DFT results

As2La6PTe3 (C2/m, no. 12)
functional: r²SCAN+rVV10
G-modulus: 37.2 GPa
Young's modulus E: 94.1 GPa
ν: 0.26
theoretical density: 6.20 g/cm3
inverse volume compressibility: 66.7 GPa
universal anisotropy index (5G_V/GR + KV/KR − 6): 1.6

AsHfSbZr (P-6m2, no. 187)
functional: DFT (r2SCAN)
G-modulus: 64.2 GPa
Young's modulus E: 163 GPa
ν: 0.27
theoretical density: 8.79 g/cm3
inverse volume compressibility: 117 GPa
universal anisotropy index (5G_V/GR + KV/KR − 6): 1.1

MgO6Pt2Rh (Cmmm, no. 65)
functional: DFT (r2SCAN)
G-modulus: 79.6 GPa
Young's modulus E: 212 GPa
ν: 0.33
theoretical density: 9.18 g/cm3
inverse volume compressibility: 209 GPa
universal anisotropy index (5G_V/GR + KV/KR − 6): 0.82

antiperovskite Mn3NSn (Pm-3m, no. 221)
functional: DFT (r2SCAN)
G-modulus: 59.7 GPa
Young's modulus E: 147 GPa
ν: 0.23
theoretical density: 7.24 g/cm3
inverse volume compressibility: 90.2 GPa
universal anisotropy index (5G_V/GR + KV/KR − 6): 0.17

B2CaCo2 (I4/mmm, no. 139)
functional: DFT (r2SCAN)
G-modulus: 84.8 GPa
Young's modulus E: 203 GPa
ν: 0.20
theoretical density: 4.82 g/cm3
inverse volume compressibility: 104 GPa
universal anisotropy index (5G_V/GR + KV/KR − 6): 1.1

Nb2O2(Se2O5)(SeO3)2 (Pc)
functional: DFT (r2SCAN)
G-modulus: 23.6 GPa
Young's modulus E: 58.2 GPa
ν: 0.23
theoretical density: 4.26 g/cm3
inverse volume compressibility: 34.8 GPa
universal anisotropy index (5G_V/GR + KV/KR − 6): 2.2

Cr2MgTe4 (Fd-3m, no. 227)
functional: r²SCAN+rVV10
G-modulus: 22.0 GPa
Young's modulus E: 58.1 GPa
ν: 0.32
theoretical density: 5.48 g/cm3
inverse volume compressibility: 54.7 GPa
universal anisotropy index (5G_V/GR + KV/KR − 6): 0.58

Mg2P2Zn (P3m1, no. 156)
functional: DFT (r2SCAN)
G-modulus: 34.4 GPa
Young's modulus E: 88.9 GPa
ν: 0.29
theoretical density: 3.19 g/cm3
inverse volume compressibility: 69.7 GPa
universal anisotropy index (5G_V/GR + KV/KR − 6): 1.0

SnTe2 (P21/m)
functional: r²SCAN+rVV10
G-modulus: 15.3 GPa
Young's modulus E: 38.1 GPa
ν: 0.24
theoretical density: 6.42 g/cm3
inverse volume compressibility: 18.1 GPa
universal anisotropy index (5G_V/GR + KV/KR − 6): 4.3

Sr4Pt2Ga3 (C2/m)
functional: DFT (r2SCAN)
G-modulus: 20.2 GPa
Young's modulus E: 52.0 GPa
ν: 0.29
theoretical density: 6.47 g/cm3
inverse volume compressibility: 40.2 GPa
universal anisotropy index (5G_V/GR + KV/KR − 6): 0.67

C8H4N8 (P2_1, no. 4)
functional: r²SCAN+rVV10
G-modulus: 6.2 GPa
Young's modulus E: 16.2 GPa
ν: 0.30
theoretical density: 1.65 g/cm3
inverse volume compressibility: 12.6 GPa
universal anisotropy index (5G_V/GR + KV/KR − 6): 4.4

Hf2Sb3Te (Cm)
functional: r²SCAN+rVV10
G-modulus: 51.2 GPa
Young's modulus E: 128 GPa
ν: 0.25
theoretical density: 9.58 g/cm3
inverse volume compressibility: 83.6 GPa
universal anisotropy index (5G_V/GR + KV/KR − 6): 0.65